First-principles data

We ran LAK on hexagonal K<sub>2</sub>LiP (space group P6<sub>3</sub>/mmc) and found that its calculated density is 1.78 g/cm^3.